Computed values

AuNi2 in Immm; EAM (force field); lowest ω_opt(Γ) (< 0 if imaginary) 117.2 cm-1
MnBi2S4, 2D form; DFT (PBEsol); lowest ω_opt(Γ) (< 0 if imaginary) 31.77 cm-1
alpha-aluminium hydride; DFT (PBEsol); lowest ω_opt(Γ) (< 0 if imaginary) 285.8 cm-1
InCu3O2 in R-3m; CHGNet 0.3.0 (machine-learned potential); lowest ω_opt(Γ) (< 0 if imaginary) 62.53 cm-1
ZrTiO4 in Cmmm; DFT (PBE); lowest ω_opt(Γ) (< 0 if imaginary) -210.5 cm-1
cotunnite HfO2 in Pnma, -1% biaxial strain in the (010) plane; DFT (PBE); lowest ω_opt(Γ) (< 0 if imaginary) 77.63 cm-1; average high-frequency dielectric constant 5.644; static refractive index n(0) averaged over directions 2.376 [experiment: unstrained HfO2 (phase not stated): electronic permittivity = 4 (refractive index squared), refractive index = 2.08 (at 600 nm, 298 K)]
CdZnTe2 in P3m1; PBEsol+D3; lowest ω_opt(Γ) (< 0 if imaginary) 20.99 cm-1
Sr2Pd2Mg in C2/c; MACE-MPA-0 (machine-learned potential); lowest ω_opt(Γ) (< 0 if imaginary) 60.00 cm-1
rock-salt lead monotelluride, uniaxially strained by +1.5% along [001]; revTPSS; lowest ω_opt(Γ) (< 0 if imaginary) 28.06 cm-1
L12 Pd3Au; DFT (PBEsol); lowest ω_opt(Γ) (< 0 if imaginary) 131.1 cm-1
silver metaborate (AgBO2) in I-42d; MACE-MPA-0 (machine-learned potential); lowest ω_opt(Γ) (< 0 if imaginary) 108.1 cm-1
Si2GeSn in P-4m2, (001)-plane biaxial strain: -1%; DFT (PBEsol); lowest ω_opt(Γ) (< 0 if imaginary) 66.97 cm-1